Simulation summary

Compound & Space group & System & Functional & Remark & Result \\
\hline
SiHCl$_2$(ads) → SiCl$_2$(ads) + H(ads) on the W(110) surface & - & - & optB88-vdW//rev-vdW-DF2 & not checked against measurements & reaction energy (each species adsorbed separately) -0.12 eV \\
the gas-phase dissociative ionization e⁻ + WCp2H2 → WCpH2 + Cp⁺ + 2 e⁻ & - & - & B2GP-PLYP-D3(BJ)//ωB97X-D3(BJ) & not checked against measurements; a ground state's spin is unsure & thermochemical threshold energy at 0 K 14.10 eV \\
β-Si3N4(0001) with 6.0 NH2 and 6.0 NH per nm² & - & reaction N-SiH2I* + NH2 → N-SiHI* + NH3 (hydrogen abstraction by a radical; following N-H* + SiH2I2 → N-SiH2I* + HI; the grafted Si is bonded to one NH of the surface), 1.50 nm² cell & transition-state theory on HSE06-D3(BJ)//r2SCAN+rVV10 & not checked against measurements & log10 of the rate constant of crossing the barrier in s⁻¹ (from the adsorbed state, 300 °C) 10.9; log10 of the rate constant of crossing the barrier in s⁻¹ (from the adsorbed state, 400 °C) 11.0 \\
cubic niobium metal (Nb) & #229 & Pb_Nb at the (112) CTB, after in-plane rigid-body translation from the ideal configuration & DFT-r2SCAN & not checked against measurements; the reference site may not be converged & segregation energy (on the site nearest the fault plane, negative if bound) -0.001 eV \\
Cd-doped wurtzite ZnO with Cd on 25% of cation sites & - & unstressed, disorder represented by a single Zn$_{36}$Cd$_{12}$O$_{48}$ quasirandom cell & DFT-HSE06 & not checked against measurements & electromechanical coupling kt² 8.9 % \\
aqueous SiF$_3$-OSi(OH)F$_2$ + OH⁻ reaction (Si–O cleavage, SiO$_2$ cluster model) & - & 3 added explicit waters, c(etchant) = 1 mol/L, associative path instead of the lowest path located & r2SCAN-D4/SMD//B3LYP-D4 & this method missed its lab check; rough, as a constrained structure stands in for a saddle & Gibbs energy barrier at 25 °C (largest rise from the reactants or any minimum reached first) 60.2 kJ/mol \\
antipolar HfO$_2$ (orthorhombic, Pbca, No. 61) with cation-site occupancies of 6.25% Gd and 3.12% Ti and a compensating O-site vacancy fraction of 1.56% & - & unstressed, disorder represented by a single Hf$_{29}$Gd$_2$TiO$_{63}$ quasirandom cell & r2SCAN+rVV10 & - & effective coordination number of O 3.4; mean bond length of O 2.126 Å \\
RhCl(PF₃)₂* → RhCl(PF₃)* + PF₃* on Al/Rh-terminated RhAl(110) & - & - & r2SCAN+rVV10//rev-vdW-DF2 & the same calculation in rev-vdW-DF2 missed its lab check; it probably has a faster way to split; only an estimate, as no saddle converged & activation barrier from the adsorbed reactant 0.75 eV; energy of the transition state relative to the gas-phase reactant -2.59 eV \\
gas-phase reaction Ir(MeCp)(chd) + HF → IrF(chd) + MeCpH & - & chd: 1,3-cyclohexadiene & ωB97M-V//PBE0-D3(BJ) & not checked against measurements; the saddle lies below the separated products; the barrier from the reactants' complex may be much higher & activation enthalpy at 298 K (one step, from separated reactants) 137.2 kJ/mol; Gibbs energy of activation at 298 K and 1 bar (one step, from separated reactants) 178 kJ/mol; Gibbs energy of activation at 500 K and 1 bar (one step, from separated reactants) 208 kJ/mol; Gibbs energy of activation at 700 K and 1 bar (one step, from separated reactants) 238 kJ/mol \\
the Σ19 (331)[1-10] symmetric tilt grain boundary in rock-salt ZrN & - & - & PBEsol + Landauer transport & the same calculation in r2SCAN missed its lab check on pure metals' clean boundaries & specific resistance 1.11 fΩ m²; mean electron reflection probability 55.9 %; Landauer conductance per area 0.5046 ×10¹⁵ S/m² \\
16-formula-unit anatase TiO$_2$ cell containing 1 Sr_Ti and 1 oxygen vacancy (V_O) & - & most favorable arrangement found, cell and ions relaxed, space group Pm, axes referred to ideal anatase, a ≤ b & r2SCAN+rVV10 & not checked against measurements; includes local shifts around the defects & mean polar displacement of Ti along a 0.015 Å; mean polar displacement of Ti along b 0.000 Å; mean polar displacement of Ti along c 0.036 Å \\
alpha-quartz SiO2 & P3221 & Al on Si's site next to N on O's site, charge 0, spin 1, about C1 symmetry, nucleus: Al with 3 O at 1.69 to 1.70 Å and 1 N at 1.93 Å, part of the defect, 1.93 Å from the atom with the most spin & DD-PBE0 on HSE06 geometries & the isotropic part lacks core polarization & isotropic ²⁷Al hyperfine coupling a -16.4 MHz; axial ²⁷Al hyperfine coupling b (A∥ = a + 2b) 1.17 MHz \\